DFT results

1. low-density amorphous structure of InGaZnO₄ at 4.75 grams per cubic centimetre, O atom (bonded to 1 In and 2 Ga; 3.91 Å from the defect) at interstitial H (charge -1; as a hydroxyl; nearest metals Zn at 2.5 Å, In at 2.6 Å, Zn at 2.6 Å, In at 3.0 Å and Zn at 3.0 Å): r2SCAN (remark: such values missed their lab check; a learned potential made the glass; it may ionize in a larger cell; metals trap two of the electrons, and in HSE06 such forms are almost never as stable as charge +1) C_Q(¹⁷O) 5.30 MHz, EFG tensor asymmetry 0.25